Computed values

At the WC level, Fe7Mn (Cmmm) (+1% equibiaxial strain in (010)) shows a DOS within ~0.2 eV of E_F of 0.953 states/eV per atom, a near-E_F spin polarization of 44.96 % and a maximum local spin moment of 2.220 μB.
At the WC level, ordered Ta0.5Nb0.5N (P3m1) shows a DOS within ~0.2 eV of E_F of 0.252 states/eV per atom and a Fermi-surface average of v_F of 3.269 10⁵ m/s.